First-principles data

Calculations on W at the Pd position (W_Pd) in TaPd (P4/nmm) (6.25% W substitution) with r²SCAN yield a unit-cell edge length a of 3.278 angstrom, a cell length c of 6.121 angstrom, a mean distance between the dopant and its 14 nearest neighbours of 2.951 angstrom and a ΔV/V (per-atom volumes) of 0.355 %.